DFT results

formula & system & theory & remark & stable charge state across the band gap of monolayer WSe2 [e] \\
\hline
(V_N + H) complex near the h-BN/monolayer-WSe2 interface & 1.9 Å into the h-BN from interface 1 & HISS & one site in one model; shallow levels aren't counted; includes a wider rearrangement of the stack; its depth differs with its charge & 0.00 \\